{"compound": "Heusler GdInPd2", "system": "(1 1 0)-oriented surface, slab thickness = 7.1 Å", "method": "PBEsol+DMFT", "largest lasting moment of a d shell in the paramagnet [μB]": 0.019, "largest instantaneous moment of a d shell [μB]": 0.724, "mass enhancement of the quasiparticles": 1.007}
{"compound": "TaVB4", "space_group": "P6/mmm", "system": "(11-20) surface, 4.6 Å film", "method": "PBEsol+DMFT", "largest lasting moment of a d shell in the paramagnet [μB]": 0.159, "largest instantaneous moment of a d shell [μB]": 1.801, "mass enhancement of the quasiparticles": 1.102}
{"compound": "Nb2TaW3", "space_group": "P4/mmm", "system": "(1 0 1)-oriented surface, slab thickness = 12.2 Å", "method": "vdW-DF-cx", "density of states within about 0.2 eV of the Fermi level [states/eV per atom]": 0.890}
{"compound": "ClF3O6Te4", "space_group": "P1", "method": "HSE06+D3", "mean distance from Cl to its nearest neighbour [Å]": 2.388}
{"compound": "Mg4Zr3TiO12", "space_group": "P-1", "method": "rigid-ion Morse (force field)", "bulk modulus [GPa]": 177}
{"compound": "AgCd2GaTe4", "space_group": "I-42m", "method": "GW (G0W0@r2SCAN)", "calculated widest gap near the Fermi level [eV]": 1.204, "calculated gap between filled and empty levels [eV]": 1.204}
{"compound": "LaO2", "space_group": "P-1", "method": "rMS-RPBEl", "density of states within about 0.2 eV of the Fermi level [states/eV per atom]": 0.767}
{"compound": "In2Ga2SSe3", "space_group": "Pm", "method": "rev-vdW-DF2", "volume [Å³ per atom]": 26.5}
{"compound": "NiRu3Sc2", "space_group": "R-3m", "system": "Hf-on-Sc substitution, site fraction 1/8", "method": "PBEsol", "substitution energy [eV]": 0.04}
{"compound": "CaO2", "space_group": "Immm", "method": "HISS", "calculated band gap [eV]": 5.44}
{"compound": "Fe2Co2Ni", "space_group": "I4mm", "system": "(110) surface, 6.9 Å film", "method": "PET-OMat-S (machine-learned potential)", "surface energy [J/m²]": 2.46}
{"compound": "Ba2AuN", "space_group": "R-3m", "system": "(11-20) surface, 10.0 Å film", "method": "PBEsol", "calculated band gap [eV]": 0.33}